DFT results

formula  theory  remark  electronic reaction energy [eV]  reaction free energy with each gas at 1 bar (200 °C) [eV]  reaction free energy with each gas at 1 bar (300 °C) [eV]  reaction free energy with each gas at 1 bar (400 °C) [eV]
reaction 3 Ir(CH2CHCH2)(CO)3(g) + 15 SiH2I2(g) → Ir3Si5(s) + 10 SiHI3(g) + 3 CH3CHCH2(g) + 9 CO(g) + 17/2 H2(g)  RPBE//rev-vdW-DF2  this method missed its lab check, putting depositions too far uphill  -0.69  -8.16  -9.60  -11.05